Calculated properties

rock-salt InAs [Fm-3m], -0.8% biaxial strain in the (111) plane; LDA; density of states within about 0.2 eV of the Fermi level 0.536 states/eV per atom; mean Fermi velocity 8.859 10⁵ m/s; energy relative to the unstrained cell 0.972 meV/atom; mean in-plane stress, positive in tension -0.912 GPa
orthorhombic NbAg [No. 51]; rSCAN; density of states within about 0.2 eV of the Fermi level 0.606 states/eV per atom; mean Fermi velocity 5.037 10⁵ m/s
hexagonal cobalt monoaluminide (CoAl) [No. 187]; r²SCAN; density of states within about 0.2 eV of the Fermi level 0.483 states/eV per atom; mean Fermi velocity 5.252 10⁵ m/s; spin polarisation near the Fermi level -43.17 %; largest spin moment on one atom 1.079 μB
trigonal SnGeSi [No. 156], uniaxial strain ε = -1% along [112̄0]; PBE+D3(BJ); density of states within about 0.2 eV of the Fermi level 0.039 states/eV per atom; energy relative to the unstrained cell 0.748 meV/atom; uniaxial stress, positive in tension -0.923 GPa
Mn6AlBSb [P-6], spins alternating (0001) planes; SCAN; density of states within about 0.2 eV of the Fermi level 0.603 states/eV per atom; spin polarisation near the Fermi level -21.37 %; largest spin moment on one atom 3.495 μB
orthorhombic Mg₃SnSe₂Te₂ [No. 47]; PBE; density of states within about 0.2 eV of the Fermi level 0.064 states/eV per atom
hexagonal NbMoNi₆ [No. 187], P = 2.5 GPa; LAK; density of states within about 0.2 eV of the Fermi level 0.625 states/eV per atom
Mo2CoS4 [C2/m], +2% biaxial strain in the (010) plane; GFN1-xTB (tight binding); density of states within about 0.2 eV of the Fermi level 0.725 states/eV per atom; energy relative to the unstrained cell 7.742 meV/atom; mean in-plane stress, positive in tension 3.749 GPa
trigonal Sn₂SSeTe₂ [No. 156]; rev-vdW-DF2; density of states within about 0.2 eV of the Fermi level 0.471 states/eV per atom
trigonal ZrMoN₂ [No. 164], +3% biaxial (112̄0) strain at constant perpendicular cell length; PBE; density of states within about 0.2 eV of the Fermi level 0.341 states/eV per atom; energy relative to the unstrained cell 40.90 meV/atom; mean in-plane stress, positive in tension 18.92 GPa
bcc indium metal; BLYP; density of states within about 0.2 eV of the Fermi level 0.531 states/eV per atom; mean Fermi velocity 12.11 10⁵ m/s
tetragonal copper monoxide (CuO) [No. 131]; PBEsol; density of states within about 0.2 eV of the Fermi level 0.555 states/eV per atom; mean Fermi velocity 2.997 10⁵ m/s